Simulation summary

[r2SCAN+rVV10] InGeTe (space group R-3m, #166), orbitals: Ge In Te: Te p-projected share of the lowest unoccupied states of the isolated monolayer = 9 %